Within rSCAN, a free-standing 2D crystal of ordered In$_{0.75}$Ga$_{0.25}$Te (uniaxial strain ε$_{xx}$ = +1.5%, x ∥ shortest lattice vector) is found to have an E$_{vac}$ − E$_{CBM}$ of 4.17 eV. A free-standing 2D crystal of BiOCl was studied in r2SCAN, where its E$_{vac}$ − E$_{CBM}$ equals 4.56 eV. Within r2SCAN, a free-standing 2D crystal of WS$_{2}$ (under an in-plane biaxial strain of +1%) is found to have an E$_{vac}$ − E$_{CBM}$ of 4.17 eV. Within PBEsol+D3, a free-standing 2D crystal of Sb$_{2}$S$_{3}$ (uniaxial strain ε$_{xx}$ = -0.8%, x ∥ shortest lattice vector) is found to have an E$_{vac}$ − E$_{CBM}$ of 4.19 eV. A free-standing 2D crystal of WMo$_{2}$S$_{6}$ (under an in-plane biaxial strain of +3%) was studied in HISS, where its E$_{vac}$ − E$_{CBM}$ equals 4.92 eV. A free-standing 2D crystal of ordered TiS$_{0.5}$Se$_{1.5}$ (at the lattice parameters of Sn$_{2}$SSe$_{3}$) was studied in rSCAN (remark: doubtful: the cells may differ in a second way, such as a distortion that only some of them made, so their differences needn't come from the stated change), where its E$_{vac}$ − E$_{CBM}$ equals 5.54 eV. Within PBEsol, a free-standing 2D crystal of CdSn$_{5}$O$_{6}$ (under an in-plane biaxial strain of -1.6%) (remark: doubtful) is found to have an E$_{vac}$ − E$_{CBM}$ of 3.39 eV. Within SCAN, a free-standing 2D crystal of BiOI is found to have an E$_{vac}$ − E$_{CBM}$ of 4.80 eV. Within HSE06, a sheet of CrAsS4 (on the lattice of CrPS4) is found to have an E$_{vac}$ − E$_{CBM}$ of 5.18 eV. A free-standing 2D crystal of ordered HfSe$_{0.75}$Te$_{1.25}$ (under an in-plane biaxial strain of +1.5%) was studied in PBEsol, where its E$_{vac}$ − E$_{CBM}$ equals 4.80 eV. Within LDA, a free-standing 2D crystal of ordered GaTe$_{0.5}$Se$_{0.5}$ (remark: doubtful) is found to have an E$_{vac}$ − E$_{CBM}$ of 4.32 eV. A free-standing 2D crystal of InGa$_{2}$TeSe$_{2}$ (uniaxial strain ε$_{yy}$ = +3%, y in-plane and ⊥ shortest lattice vector) was studied in WC (remark: doubtful), where its E$_{vac}$ − E$_{CBM}$ equals 4.14 eV. A free-standing 2D crystal of ScTeCl was studied in r2SCAN (remark: doubtful), where its E$_{vac}$ − E$_{CBM}$ equals 4.52 eV. A free-standing 2D crystal of As$_{2}$Se$_{3}$ (under an in-plane biaxial strain of +1.2%) was studied in rev-vdW-DF2, where its E$_{vac}$ − E$_{CBM}$ equals 4.79 eV. A free-standing 2D crystal of ordered As$_{2}$S$_{1.5}$Te$_{1.5}$ (under an in-plane biaxial strain of +3%) was studied in LDA (remark: doubtful), where its E$_{vac}$ − E$_{CBM}$ equals 5.27 eV. Within vdW-DF3-opt2, a sheet of GaB3N2P2 (remark: doubtful) is found to have an E$_{vac}$ − E$_{CBM}$ of 3.74 eV. A free-standing 2D crystal of HfSn$_{2}$Se$_{6}$ (at the lattice parameters of HfSn$_{2}$S$_{6}$) was studied in PBEsol, where its E$_{vac}$ − E$_{CBM}$ equals 5.30 eV. A sheet of CoCrS2Br2 was studied in LDA, where its E$_{vac}$ − E$_{CBM}$ equals 5.70 eV. A sheet of CdSnSeTe was studied in r2SCAN (remark: doubtful), where its E$_{vac}$ − E$_{CBM}$ equals 4.50 eV. A free-standing 2D crystal of ZrS$_{2}$ was studied in HSE06@PBE, where its E$_{vac}$ − E$_{CBM}$ equals 4.78 eV. Within HSE06, a free-standing 2D crystal of WMoS$_{3}$Se (uniaxial strain ε$_{yy}$ = +1%, y in-plane and ⊥ shortest lattice vector) (remark: doubtful) is found to have an E$_{vac}$ − E$_{CBM}$ of 4.19 eV. A free-standing 2D crystal of K$_{2}$O was studied in HSE06, where its E$_{vac}$ − E$_{CBM}$ equals 1.11 eV. A sheet of Ga4TeSeS2 (-1.5% uniaxial strain along a shortest lattice vector) was studied in PBEsol (remark: doubtful), where its E$_{vac}$ − E$_{CBM}$ equals 3.96 eV. A sheet of CrOCl was studied in LAK, where its E$_{vac}$ − E$_{CBM}$ equals 4.87 eV.